DFT-r2SCAN predicts that AsTe [#225] has a net magnetic moment μ of 0.00 μB/atom.
DFT-r2SCAN predicts that MnP-type FeP has a net magnetic moment μ of 0.00 μB/atom.
r²SCAN+U gives Cu8Sr8BrF31 [#8] (remark: the magnetic order is undecided) a net magnetic moment μ of 0.00 μB/atom.
r²SCAN+rVV10 gives SrPt3Cu2 [P6/mmm] a net magnetic moment μ of 0.00 μB/atom.
DFT-r2SCAN gives HfRhGe2 [Pbam] a net magnetic moment μ of 0.00 μB/atom.
DFT-r2SCAN gives Sr3Cu3Zn [Cmcm] a net magnetic moment μ of 0.00 μB/atom.
r²SCAN+U gives Ni3As2O8 [#14] (remark: the magnetic order is undecided) a net magnetic moment μ of 0.15 μB/atom.
DFT-r2SCAN predicts that Ti3N2H [#164] (remark: the magnetic order is undecided) has a net magnetic moment μ of 0.07 μB/atom.